Within r2SCAN, Cs2Mo5O16 [No. 15] is found to have an electron effective mass of 9.20 m_e.

digallium pentatelluride [No. 87] was studied in r2SCAN + spin-orbit coupling, where its valence spin splitting equals 0.00 meV, its valence spin splitting coefficient α equals 0.00 eV Å, its conduction spin splitting equals 0.00 meV and its conduction spin splitting coefficient α equals 0.00 eV Å.

Within r2SCAN, CuAlOSe [No. 129] is found to have an absorption of a small sphere in water (400 to 700 nm) of 14 μm²/μm³ and an absorption of a small sphere in water (700 to 1350 nm) of 3.8 μm²/μm³.

Tl2Bi2SnS6 [No. 162] was studied in r2SCAN shifted to the HSE06 gap + spin-orbit coupling, where its computed onset above band gap equals 1.10 eV, its onset of direct absorption at 10 per μm equals 2.06 eV, its direct absorption at 589 nm equals 11 per μm and its efficiency of an ideal solar cell 0.5 μm thick by direct absorption equals 4.5 %.

Ac3CuMn2O9 [No. 164] was studied in HSE06, where its computed gap of one spin equals 4.24 eV.

Within r2SCAN, TiAuIn [No. 194] is found to have a computed band gap with spin-orbit coupling of 0.00 eV.

LaMg2InSn [Cmcm] was studied in r2SCAN, where its plasma frequency equals 3.12 eV, its rms Fermi velocity equals 5.55 ×10⁵ m/s, its resistivity times mean free path equals 30.1 ×10⁻¹⁶ Ω m², its lowest plasma frequency equals 2.94 eV, its highest plasma frequency equals 3.26 eV and its resistivity times mean free path along best axis equals 28.3 ×10⁻¹⁶ Ω m².

Am2ReO5 [No. 87] was studied in r2SCAN, where its formation energy equals -2.74 eV/atom.

Within HSE06, Ta3S2 [No. 39] is found to have a computed band gap of 0.00 eV.

C12H44Cl12In2N6O4 [No. 2] was studied in r2SCAN+rVV10, where its distance to the next valence band equals 0.01 eV.

CsFePdF6 [No. 149] was studied in r2SCAN+U, where its electrons per atom (filled shells, F 2p) equals 5.7 and its band centre from the valence band top (filled shells, F 2p) equals -3.42 eV.

Within r2SCAN, Cr2Rh3Ir3 [No. 187] is found to have a states at the Fermi level per eV per atom of its element (Cr 3d) of 0.99, a states at the Fermi level per eV per atom of its element (Rh 4d) of 0.86 and a states at the Fermi level per eV per atom of its element (Ir 5d) of 0.70.

Rb2NbI5Cl [I4mm] was studied in HSE06, where its computed band gap equals 1.52 eV.

K3Cu2NiBr9 [No. 12] was studied in r2SCAN+U+rVV10, where its mean Bader basin volume (K) equals 22.1 Å³, its mean Bader basin volume (Cu) equals 12.1 Å³, its mean Bader basin volume (Ni) equals 11.1 Å³ and its mean Bader basin volume (Br) equals 33.6 Å³.

Within HSE06, Ca3ReH7 [No. 194] is found to have a computed least direct gap of 2.36 eV, a computed band gap with spin-orbit coupling of 2.18 eV and a computed least direct gap with spin-orbit coupling of 2.22 eV.

Within r2SCAN, Mg2RhPd [No. 123] is found to have a width of hyperbolic range of 0.00 eV and a mean interband ε2 from 800 to 2500 nm of 24.

WHCl6 [No. 2] was studied in r2SCAN+U+rVV10 shifted to the HSE06 gap, where its computed onset above band gap equals 0.19 eV, its onset of direct absorption at 10 per μm equals 2.54 eV, its direct absorption at 589 nm equals 0.98 per μm and its efficiency of an ideal solar cell 0.5 μm thick by direct absorption equals 22.6 %.

Within r2SCAN+rVV10, In2S3 [Pbam] is found to have an electron effective mass of 0.21 m_e.

Ho2RhGe2 [No. 12] was studied in r2SCAN, where its formation energy equals -1.04 eV/atom.

BaSI [No. 12] was studied in r2SCAN+rVV10, where its formation energy equals -1.87 eV/atom.

Nb2MnFe5B2 [No. 127] was studied in r2SCAN, where its states at the Fermi level per eV per atom of its element (Nb 4d) equals 0.46, its states at the Fermi level per eV per atom of its element (Mn 3d) equals 0.65, its states at the Fermi level per eV per atom of its element (Fe 3d) equals 0.87 and its states at the Fermi level per eV per atom of its element (B 2p) equals 0.13.

Within r2SCAN, Ca2Sb2O5 [No. 62] is found to have an electron mass (along c) of 0.23 m_e, an electron mass (along b) of 0.98 m_e and an electron mass (along a) of 6.5 m_e.

Ca3PdGa3 [No. 12] was studied in r2SCAN, where its width of hyperbolic range equals 0.00 eV and its mean interband ε2 from 800 to 2500 nm equals 33.

Within HSE06, C16H12N2NiO5 [No. 2] is found to have a computed band gap of 3.56 eV.